First-principles data

[r2SCAN] LaCoSi2 (space group R-3m): cell volume per atom = 17.9 Å^3/atom
[PBEsol] ZrNiCu2 (space group Cm): total magnetic moment per atom = 0.00 μB per atom
[r²SCAN, quasi-harmonic to first order] TaNb3Be4B4 (space group P-6m2): direction-averaged linear expansion coefficient αL(300 K) computed with the r2SCAN functional = 5.3 ppm/K, r2SCAN average linear TEC in the range 300–1000 K = 7.0 ppm/K, thermodynamic Gruneisen parameter γth at room temperature from the r2SCAN meta-GGA = 1.40, thermal pressure coefficient αK_T at room temperature calculated with r²SCAN = 3.72 MPa/K, axial thermal expansivity along a at room temperature from r²SCAN = 4.9 ppm/K, αb (300 K, r2SCAN) = 4.9 ppm/K
[r2SCAN] W5Si2 (space group R-3m): cell volume per atom = 15.0 Å^3/atom
[r²SCAN+rVV10] Mg4In14Sb17 (space group I-4m2): density = 5.29 g/cm^3, energy above the lowest-energy combination of other phases = 22 meV atom⁻¹, cohesive energy (E_coh) = 2.84 eV per atom, total DOS at the Fermi energy = 0.14 per eV per atom
[r2SCAN] Mo4Ir5Ge (space group P1): total magnetic moment per atom = 0.00 μB per atom
[r2SCAN] (100) TiVPd2Si2 surface (space group P21/m): WF = 3.73 eV
[r²SCAN+U] K13Fe17O32 (space group I-4): cell volume per atom = 15.9 Å^3/atom
[r2SCAN] Ir2PdGe (space group Cmcm): heat of formation = -0.09 eV per atom
[r²SCAN+rVV10] Pd5As3 (space group C2/c): cell volume per atom = 16.2 Å^3/atom
[r²SCAN+U+rVV10] Mn2Sn2O5 (space group P-1): density = 5.77 g/cm^3, energy above the lowest-energy combination of other phases = 29 meV atom⁻¹
[r2SCAN] ThFeCo3Ir (space group P-6m2): magnetic polarization (J = μ_0M) from r2SCAN = 1.01 T, magnetocrystalline anisotropy field from self-consistent r2SCAN calculations = 20.3 T, self-consistent r2SCAN energy-product limit = 203 kJ/m³, κ (magnetic hardness, r2SCAN, self-consistent) = 3.17
[r2SCAN] Ti2CrSn4 (space group Pbcm): density = 7.00 g/cm^3, energy above the lowest-energy combination of other phases = 58 meV atom⁻¹, cohesive energy (E_coh) = 3.86 eV per atom, total DOS at the Fermi energy = 0.33 per eV per atom
[r2SCAN] Zr3TaOs3Si2 (space group P-62m): heat of formation = -0.71 eV per atom
[r²SCAN+rVV10] BaSi(PO4)2 (space group C2/m): modulus of rigidity = 64 GPa, E-modulus = 156 GPa
[r2SCAN] Mo3BN5 (space group Cm): cell volume per atom = 10.9 Å^3/atom
[r²SCAN+U] Li2Cr2[BO2(OH)]3(BO3) (space group P1): cell volume per atom = 8.5 Å^3/atom
[r2SCAN] La2Fe3Ga14 (space group I4mm): bulk elastic modulus = 83 GPa
[r²SCAN+rVV10] P2O5 (space group P21/m): density = 2.89 g/cm^3, energy above the lowest-energy combination of other phases = 31 meV atom⁻¹, cohesive energy (E_coh) = 5.18 eV per atom; vs expt.: P2O5 (amorphous): density = 2390 kg/m³ (293 K); P4O10 (phase not stated): cohesive energy = 6734.3 kJ/mol (enthalpy of atomisation at 298 K)
[r2SCAN] Pd7Pt6Cu19 (space group P4/mmm): modulus of rigidity = 51 GPa, E-modulus = 140 GPa
[r2SCAN] Cu5RuO4 (space group P2/m): heat of formation = -0.53 eV per atom
[r²SCAN+U] NiIrO4 (space group Cmmm): cell volume per atom = 10.4 Å^3/atom
[HSE06] forsterite (Mg2SiO4) (space group Pnma): total magnetic moment per atom = 0.00 μB per atom
[r2SCAN] VWCr2 (space group Pmma) (remark: the magnetic order is undecided): largest atom-resolved magnetic moment = 2.69 μ_B, Js = 0.00 T, absolute value of the spin polarization at EF = 0.00 %
[r2SCAN] FePd3Sb2 (space group P-6m2): cell volume per atom = 17.0 Å^3/atom
[r2SCAN] Zn3RuO5 (space group Pmn21): density = 6.15 g/cm^3, energy above the lowest-energy combination of other phases = 21 meV atom⁻¹, cohesive energy (E_coh) = 4.24 eV per atom, total DOS at the Fermi energy = 0.12 per eV per atom
[r²SCAN+rVV10] MgScVS4 (space group Cm): density = 3.09 g/cm^3, cohesive energy (E_coh) = 4.96 eV per atom
[r2SCAN] Y2RuO5 (space group P21/c): cell volume per atom = 11.8 Å^3/atom
[r²SCAN+U] Li5Fe3(PO4)4 (space group P21/c) (remark: the magnetic order is undecided): largest atom-resolved magnetic moment = 4.03 μ_B, Js = 0.20 T, min(E_non-FM) − EFM = -5 meV per magnetic atom
[r2SCAN] CuMn2Cr2VS8 (space group Imm2): total magnetic moment per atom = 1.14 μB per atom
[r2SCAN] V3SnC (space group Pm-3m): modulus of rigidity = 86 GPa, E-modulus = 217 GPa
[r²SCAN+rVV10] Sr2ThS4 (space group I-42d): modulus of rigidity = 37.8 GPa, E-modulus = 95.9 GPa